DFT results

compound & space group & system & method & remark & result & measured \\
\hline
zinc-blende GaP & F-43m & - & GFN1-xTB (tight binding) & - & Vickers hardness predicted by an empirical model 5.910 GPa; longitudinal wave velocity of the polycrystalline aggregate 5.708 km s⁻¹; transverse sound velocity v$_t$ of the polycrystalline aggregate 3.248 km s⁻¹; θ$_D$^el 380.6 K & Knoop hardness = 950 kgf/mm², or 9.32 GPa (25 g load, orientation-dependent), longitudinal speed of sound = 6.32 km/s (298 K), transverse speed of sound = 3.75 km/s, Debye temperature = 446 K (300 K) \\
wolframite nickel tungsten oxide & - & +3% [100] uniaxial strain & BLYP & not the ground state & net spin moment 0.3 Bohr magnetons per atom & - \\